Simulation summary

Pb occupying Al lattice sites at the Σ7 (321)[-111] symmetric tilt grain boundary in fcc Al, one Pb atom per 0.30 nm² of boundary, pulled along its normal at 0 K with the lateral lattice held, 52-site bicrystal 4.9 Å across at its narrowest with boundaries 14 Å apart; DFT (PBEsol) (remark: not checked against measurements; the boundary with Pb rearranged before its highest stress); segregation-induced change in ideal GB tensile strength relative to the clean GB: -20.8 %
Sn substituting for Au at the Σ7 (321)[-111] symmetric tilt grain boundary in fcc Au, one Sn atom per 0.32 nm² of boundary, pulled along its normal at 0 K with the lateral lattice held, 44-site bicrystal 5.1 Å across at its narrowest with boundaries 12 Å apart; RPBE (remark: not checked against measurements); segregation-induced change in ideal GB tensile strength relative to the clean GB: -23.2 %